Simulation summary

At the SevenNet-0 (machine-learned potential) level, AsInPbSe in #160 shows a formation energy of -0.31 eV atom⁻¹.
According to SevenNet-0 (machine-learned potential), Ca5Au4Pb in P4/mmm has a formation energy of -0.76 eV atom⁻¹.